tetragonal GdMn2Si2 (gadolinium manganese silicide) (I4/mmm), (100)-oriented surface, 3.9 Å film by r²SCAN -> magnetic moment per atom 3.1 μB per atom
orthorhombic MgIrP (magnesium iridium phosphide) (Pnma), (100)-oriented surface, 9.5 Å film by HSE -> work function Φ 4.4 eV